Simulation summary

Task: estimate the HSE06 result for the complex formed by Zr replacing Si and the Cu interstitial in alpha-quartz silica (No. 154) (charge +2, spin 1/2, about C1 symmetry, nucleus: Cu with 4 O at 1.88 to 2.28 Å, part of the defect and with the most spin) (remark: not checked against measurements; the sign means little, as η is near 1).
Answer: copper-63 quadrupolar coupling constant 75.8 MHz and EFG asymmetry parameter η 0.99